First-principles data

* Nb2AlC MAX phase (P63/mmc): PET-OMat-S (machine-learned potential) volume 15 Å^3/atom